{"formula": "ordered Al1.5Ga0.5O3", "sg": "#155", "xc": "rSCAN", "remark": "doubtful: it includes the strain energy of another functional's geometry", "energy relative to the R3 order [meV/atom]": 7.782}